| Compound | Symmetry | System | Functional | Result |
|---|---|---|---|---|
| BrI3Mg2 | Pm | under uniaxial strain of -3% in the [010] direction | HSE06+D3 | longest Mg–neighbour distance in the first coordination sphere 2.933 angstrom; mean strain normal to the load axis 0.683 % |
| Mg3O4Zn | Pmmm | under uniaxial strain of -2% in the [010] direction | r2SCAN meta-GGA | longest Mg–neighbour distance in the first coordination sphere 2.125 angstrom; mean strain normal to the load axis 0.580 % |
| Sr5MgS6 | C2/m | +2.4% uniaxial strain along [010] | HSE06 hybrid DFT | longest Mg–neighbour distance in the first coordination sphere 2.851 angstrom; mean strain normal to the load axis -0.591 % |
| Ca2MgPAs | Cmc21 | +1.6% biaxial strain in the (010) plane | r2SCAN meta-GGA | longest Mg–neighbour distance in the first coordination sphere 2.737 angstrom; relative change in the (010) interplanar spacing -1.083 % |
| Mg3V2O8 (magnesium orthovanadate) | Cmce | under uniaxial strain of +3.6% in the [001] direction | r2SCAN meta-GGA | longest Mg–neighbour distance in the first coordination sphere 2.157 angstrom |
| CdHgMg2Te6Zn2 | P2 | (001) in-plane biaxial strain of +2.4% | HSE06 hybrid DFT | longest Mg–neighbour distance in the first coordination sphere 2.893 angstrom; relative change in the (001) interplanar spacing -2.163 % |
| Ba2MgCd3Ge4 | C222 | - | r2SCAN meta-GGA | longest Mg–neighbour distance in the first coordination sphere 2.765 angstrom |
| MgNaO2Rb | C2/c | at 10 gigapascals | r2SCAN meta-GGA | longest Mg–neighbour distance in the first coordination sphere 1.957 angstrom; relative volume variation -12.11 % |
| Mg6O3SSe2 | P1 | - | r2SCAN meta-GGA | longest Mg–neighbour distance in the first coordination sphere 2.201 angstrom |
| Cd2HgMgS4 | Pm | under uniaxial strain of -1.2% in the [001] direction | r2SCAN meta-GGA | longest Mg–neighbour distance in the first coordination sphere 2.467 angstrom; mean strain normal to the load axis 0.427 % |
| Mg3MoP4 | Pmn21 | under uniaxial strain of -1% in the [100] direction | HSE06 hybrid DFT | longest Mg–neighbour distance in the first coordination sphere 2.588 angstrom; mean strain normal to the load axis 0.386 % |
| CuKMgS2 | P2/c | at 4.5 gigapascals | r2SCAN meta-GGA | longest Mg–neighbour distance in the first coordination sphere 2.429 angstrom; relative volume variation -13.42 % |